- a Si vacancy near the interface of nitrided SiO2 on the polar faces of 4H-SiC, 3.8 Å into the 4H-SiC from interface 2, the C face, (000-1), of 4H-SiC against nitrided SiO2, at a site bonded to 4 C: TASK (remark: one site in one model; the defect moves or rebonds away from this site; the same calculation in HSE06 missed its lab check) U_eff (q = -1) 1.14 eV